[DFT (r2SCAN)] tetragonal W3Si4 in I4mm: ΔE_f = 0.1 eV per atom
[r2SCAN+U] monoclinic Mn16TeO31 in Cm: ΔE_f = -1.7 eV per atom
[DFT (r2SCAN)] monoclinic In5As3S3 in Cm: ΔE_f = -0.5 eV per atom
[r2SCAN+rVV10] orthorhombic Cs2TeOF4 in Cmcm: ΔE_f = -2.5 eV per atom
[hybrid DFT (HSE06)] triclinic Li4P2O7 in P-1: ΔE_f = -2.5 eV per atom
[r2SCAN+rVV10] PtTe in R-3m: ΔE_f = -0.4 eV per atom
[DFT (r2SCAN)] tetragonal LiFe47Ge16 in I4/mmm: ΔE_f = -0.1 eV per atom
[DFT (r2SCAN)] trigonal RbAl2Ge2 in P-3m1: ΔE_f = -0.1 eV per atom
[DFT (r2SCAN)] monoclinic Zr4NbC5 in C2/m: ΔE_f = -0.9 eV per atom
[DFT (r2SCAN)] tetragonal Mn6Ga2C in P4/mmm: ΔE_f = -0.2 eV per atom
[r2SCAN+rVV10] monoclinic Pb2ZnO2Cl2 in C2/m: ΔE_f = -1.5 eV per atom
[DFT (r2SCAN)] tetragonal Mn6AgGeN2 in P4/mmm: ΔE_f = -0.4 eV per atom
[DFT (r2SCAN)] orthorhombic Ba4TiIrO8 in Cmmm: ΔE_f = -2.7 eV per atom
[DFT (r2SCAN)] cubic MgTi3N in Pm-3m, spin-paired calculation: ΔE_f = -0.8 eV per atom
[DFT (r2SCAN)] orthorhombic Na2Al2Si3O10 in Fdd2: ΔE_f = -2.9 eV per atom; vs lab value: Na2Al2Si3O10 (phase not stated): formation enthalpy -1242 kcal/mol (298 K)
[r2SCAN+rVV10] Ba2MnSe3 in Pnma: ΔE_f = -1.9 eV per atom
[DFT (r2SCAN)] cubic CoSi26C27 in F-43m: ΔE_f = -0.2 eV per atom
[r2SCAN+rVV10] orthorhombic LaGaOSe2 in Pca2_1: ΔE_f = -2.1 eV per atom
[DFT (r2SCAN)] tetragonal B2CS in I-42d: ΔE_f = -0.2 eV per atom
[DFT (r2SCAN)] orthorhombic BaAu3In3 in Pmmn: ΔE_f = -0.6 eV per atom
[r2SCAN+rVV10] tetragonal ScTaGe in P4/nmm: ΔE_f = -0.7 eV per atom
[hybrid DFT (HSE06)] Zn3MoN4 in Pmn21: ΔE_f = -0.2 eV per atom
[r2SCAN+rVV10] tetragonal Cs4Mg3Cl10 in I4/mmm: ΔE_f = -2.3 eV per atom
[r2SCAN+rVV10] triclinic PtC4O2N2H10Cl2 in P-1: ΔE_f = -0.3 eV per atom